First-principles data

Within rVV10, F on the O site (F_O) in FeC6N6H8O2 (C2/m) (1 out of 4) is found to have a lattice constant a of 12.16 Å, a lattice constant b of 7.389 Å, a lattice constant c of 6.473 Å, a mean distance from the doped site to its nearest neighbour of 1.458 Å and a change in volume per atom of 0.677 %.
Within WC, Ce on the Ti site (Ce_Ti) in rock salt TiC (Fm-3m) (1 out of 16) is found to have a density of states within about 0.4 eV of the Fermi level of 0.206 states/eV per atom.
Within DFT-PBEsol, a (110) slab of CoSn4 (I41/acd) (d_slab = 6.5 Å) is found to have a theoretical band gap of 0.00 eV.
A neutral W vacancy defect (v_W) in NbW2Mo3 (Cmmm) (36-atom supercell) was studied in DFT-r2SCAN, where its density of states within about 0.4 eV of the Fermi level equals 0.551 states/eV per atom.
Within DFT-PBEsol, the (101) surface of Ga2Te5 (I4/m) (5.1 Å film) is found to have an ionization potential of 5.21 eV.
Within AM05, TiCo2Al2 (I4/mmm) is found to have a density of states within about 0.4 eV of the Fermi level of 0.954 states/eV per atom, a spin polarisation near the Fermi level of -29.93 % and a largest spin moment on one atom of 1.272 μB.
A (10-10) film of TiNbNi2Zn2 (about 15 Å thick) was studied in DFT-PBEsol, where its lattice constant a equals 4.230 Å, its lattice constant b equals 5.087 Å, its mean distance to the nearest neighbour equals 2.467 Å and its height between the outermost atoms equals 13.65 Å.
A neutral Ta vacancy defect (v_Ta) (site 2 of 2) in Ta2MoAlN2 (P4/nmm) (48-atom supercell) was studied in r2SCAN+D3(BJ), where its density of states within about 0.4 eV of the Fermi level equals 0.236 states/eV per atom.
Within DFT-r2SCAN, the (010) surface of TiAu9 (C2/m) (8.0 Å film) is found to have a work function of 4.94 eV.
A (110) slab of Cs2Ga2As2O (C2/m) (d_slab = 11.4 Å) was studied in DFT (LDA), where its electron affinity equals 1.97 eV.
A (10-10) slab of Rb3HCl2 (P-3m1) (d_slab = 11.7 Å) was studied in HSE12, where its electron affinity equals 0.81 eV.
The (110) surface of Sc3Ir2Zn (P4/mmm) (4.5 Å film) was studied in SG4 (remark: doubtful), where its density of states within about 0.2 eV of the Fermi level equals 0.551 states/eV per atom.